Calculated properties

Q: What does DFT (r2SCAN) give for Pu2AgF8 (C2/m)?
A: The volume is 14.5 Å3/atom.

Task: estimate the r2SCAN+U+rVV10 result for K3WBr2Cl6 (C2/m).
Answer: net magnetic moment μ 0.08 μB/atom

Q: What does r2SCAN+rVV10 give for K2LaSbTe4 (P2/m)?
A: The n(K 3p) per atom summed over filled states is 6.0, the normalized first moment of the occupied K 3p projected density of states about the VBM is -13.65 eV, the n(La 5d) per atom summed over filled states is 1.8, the n(La 4f) per atom summed over filled states is 0.2, the normalized first moment of the occupied La 4f projected density of states about the VBM is -0.75 eV and the n(Sb 5s) per atom summed over filled states is 2.0.

Q: What does r2SCAN+rVV10 give for Ag2SiTeS4 (P1)?
A: The electron effective mass m* along a direction tilted 18° from the reciprocal axis b* is 0.41 m_0, the conduction-band effective mass at 16° from [10−1] is 1.3 m_0 and the conduction-band effective mass at 14° from [1−11] is 2.6 m_0.

Task: estimate the DFT (r2SCAN) result for IrNi7 (Fm-3m).
Answer: Ni 3d partial density of states at the Fermi level per eV per Ni atom 1.22 and Ir 5d partial density of states at the Fermi level per eV per Ir atom 1.03

Task: estimate the DFT (r2SCAN) result for TlZnSO4Cl (P21/c).
Answer: electron effective mass in a direction tilted 3 degrees from the a axis 0.61 m_0, effective mass of electrons at an angle of 3° to the normal of the ab plane 0.87 m_0 and me* along b 1.8 m_0

Task: estimate the r2SCAN shifted to the HSE06 gap result for IrSbP (P21/c).
Answer: zero-frequency electronic refractive index 4.01, ion-clamped dielectric constant 16.1, n at 589 nm 5.09, zero-frequency electronic birefringence Δn(0) 0.184, optical birefringence at 589 nm 0.722 and direct-transition absorption onset at α = 1 × 10⁴ cm⁻¹ 1.62 eV

Task: estimate the DFT (r2SCAN) result for AlZnPd2Sr2 (Ibam).
Answer: λ_dip (reflectance) 410 nm and reflectivity at the dip 42 %

Q: What does r2SCAN+rVV10 give for CuC10N2H8I2Cl2 (P-1)?
A: The Cu spin moment magnitude (with SOC) is 0.59 Bohr magnetons.

Q: What does DFT (r2SCAN) give for CsSeO2Cl (P21/m)?
A: The E_hull is 0.0 meV per atom, the cohesive energy per atom is 3.36 eV atom⁻¹ and the volumetric mass density is 3.45 g cm⁻³.

Task: estimate the r2SCAN+rVV10 shifted to the HSE06 gap result for C6H10S (C2/c).
Answer: RI at 589 nm (31° from the c axis) 1.64, principal refractive index at 589 nm (18° from a) 1.68 and index of refraction along b at a wavelength of 589 nm 1.92

Task: estimate the r2SCAN+rVV10 result for Pd2Se3S (C2/m).
Answer: DOS at the Fermi level 0.38 per eV per atom

Task: estimate the r2SCAN+rVV10 shifted to the HSE06 gap result for C8H9BrN2O (P21).
Answer: principal refractive index at 589 nm (48° from a) 1.78, index of refraction along b at a wavelength of 589 nm 1.80 and RI at 589 nm (39° from the c axis) 1.82

Task: estimate the DFT (r2SCAN) result for Pt12NbSc3 (P4/mmm).
Answer: interband ε2 at 3 eV 29 and interband ε2 at 5 eV 8.3

Task: estimate the DFT (r2SCAN) result for Co3MnTi2 (P63/mmc).
Answer: net magnetic moment μ 0.70 μB/atom

Q: What does r2SCAN+rVV10 give for C12H14N2O2S4 (P21/c)?
A: The mh* along c is 3.1 m_0 and the hole effective mass along b is 9.9 m_0.

Q: What does DFT (r2SCAN) give for the 99Ru Mössbauer spectrum of RuLa2Ge3 (Fmmm)?
A: The isomer shift (IS) at the Ru site relative to Ru metal is -0.30 mm/s, the Ru quadrupole coupling constant is 0.83 mm/s, the Ru-site Vzz is 10.7 ×10²¹ V/m² and the EFG asymmetry parameter η at the Ru site is 0.18.

Task: estimate the DFT (r2SCAN) result for ZnPt2Mg8 (Immm).
Answer: ωp 5.44 eV, Fermi-surface rms average of vF 7.87 ×10⁵ m/s, ρ0λ product 14.0 ×10⁻¹⁶ Ω m², ωp,min 4.63 eV, Drude plasma energy (maximum over directions) 6.32 eV and ρ0λ along the best axis 11.0 ×10⁻¹⁶ Ω m²

Q: What does hybrid DFT (HSE06) give for Na2MnGeS4 (I-4)?
A: The calculated direct gap Eg^dir is 3.26 eV.

Q: What does r2SCAN+SOC give for C19H17ClO (P21)?
A: The band gap Eg including spin-orbit coupling (r2SCAN) is 3.36 eV.

Q: What does DFT (r2SCAN) give for CuY2P (Amm2)?
A: The shortest Cu–P bond length is 2.48 Å, the shortest Y–P bond length is 2.90 Å and the shortest Y–Cu bond length is 2.92 Å.

Q: What does DFT (r2SCAN) give for Na3SbS3 (P213)?
A: The n(Sb 5s) per atom summed over filled states is 1.7, the normalized first moment of the occupied Sb 5s projected density of states about the VBM is -8.08 eV, the n(Sb 5p) per atom summed over filled states is 2.6, the n(S 3p) per atom summed over filled states is 5.0 and the normalized first moment of the occupied S 3p projected density of states about the VBM is -1.57 eV.

Task: estimate the DFT (r2SCAN) result for InPd2Hf2Sb (I-42d).
Answer: effective mass of electrons 0.55 m_0

Q: What does hybrid DFT (HSE06) give for VBa3O5 (P4/ncc)?
A: The calculated direct gap Eg^dir is 2.53 eV.

Task: estimate the r2SCAN+rVV10 shifted to the HSE06 gap result for HfSrBaS4 (I4mm).
Answer: calculated absorption edge offset above Eg 0.44 eV, direct-transition absorption onset at α = 10 × 10⁴ cm⁻¹ 2.92 eV, coefficient of direct absorption for 589 nm light 1.5 per μm and limiting efficiency of a 0.5-micrometre-thick solar cell based on the direct absorption spectrum 15.5 %

Task: estimate the DFT (r2SCAN) result for ZnAsF5 (C2/c).
Answer: As quadrupolar coupling magnitude 172 MHz and highest As NQR frequency 86.5 MHz

Q: What does r2SCAN+U give for PtCuO2 (Pmmm)?
A: The Cu spin moment magnitude (with SOC) is 0.44 Bohr magnetons.

Task: estimate the DFT (r2SCAN) result for AlPt2MgLi4 (P-4m2).
Answer: Mg-site Vzz -0.06 ×10²¹ V/m², EFG asymmetry parameter η at the Mg site 0.00, Mg quadrupolar coupling magnitude 0.301 MHz, highest Mg NQR frequency 0.090 MHz, Al-site Vzz 0.23 ×10²¹ V/m² and EFG asymmetry parameter η at the Al site 0.00

Task: estimate the r2SCAN+U+rVV10 result for Mn3TlCs4Br12 (Im-3m).
Answer: formation energy per atom -1.52 eV atom⁻¹

Task: estimate the r2SCAN+U result for MnInCr2O6 (P1).
Answer: stiffness matrix element C45 -2.7 GPa, stiffness matrix element C46 9.7 GPa and stiffness matrix element C56 -6.0 GPa

Task: estimate the DFT (r2SCAN) result for La2Pd3AgZn4 (P-4m2).
Answer: formation energy per atom -0.57 eV atom⁻¹

Task: estimate the DFT (r2SCAN) result for B2 cesium auride.
Answer: elastic shear modulus 8.0 GPa, Young's modulus E 20.2 GPa, Poisson's ratio σ 0.26, volumetric mass density 7.02 g cm⁻³, bulk modulus 14.0 GPa and universal anisotropic index 0.20
As measured, CsAu (Pm-3m) has a density of 7.065 g/cm³ (CsCl type).